Simulation summary

formula, space group, method, remark, result
ZnTiF₆ (zinc hexafluorotitanate), "P3̄1c, trigonal", GGA-PBEsol, -, formation energy -3.00 eV per atom
CuAgHgSiSe₂Te₂, "C2, monoclinic", PET-OMat-S (machine-learned potential), without LO-TO splitting, highest zone-center phonon frequency 350 cm⁻¹